Computed values

compound & space group & system & functional & remark & result \\
\hline
(10-10)-oriented SnY2C surface & #194 & film thickness 15.5 Å & vdW-DF3-opt1 & - & density of states N(E) averaged over approximately EF ± 0.2 eV 0.441 states/eV per atom \\
(110)-oriented InZnCaBa surface & #216 & film thickness 5.5 Å & r2SCAN & - & density of states N(E) averaged over approximately EF ± 0.2 eV 0.914 states/eV per atom \\
(110)-oriented GaZn4Ba5 surface & #123 & film thickness 5.6 Å & HSE06 & doubtful: it includes the strain energy of another functional's geometry & surface energy 0.4 J m⁻² \\
VLiF4 & #65 & neutral F self-interstitial (F(i)), 24-atom supercell, referenced to the pure elements & r2SCAN & doubtful: it includes the strain energy of another functional's geometry & defect formation energy -1.2 eV \\
(100)-oriented PtTa5 surface & #12 & film thickness 19.3 Å & MACE-MPA-0 (machine-learned potential) & - & surface energy 2.8 J m⁻² \\
VLiN2 & #122 & Sn on the vanadium site (Sn(V)), substitution level 1/10 & r2SCAN & - & cell spin magnetic moment 1 μ_B; largest single-site spin moment (m_max) 0.075 μ_B \\
silver nitrate & #167 & neutral N vacancy defect (Vac(N)), 30-atom supercell, referenced to the pure elements & r2SCAN & - & defect formation energy 2.4 eV \\
Hf8CN5 & #8 & neutral Hf vacancy defect (Vac(Hf)) (site 6 of 8), periodic cell with 28 atoms & r2SCAN & - & density of states N(E) averaged over approximately EF ± 0.4 eV 0.370 states/eV per atom \\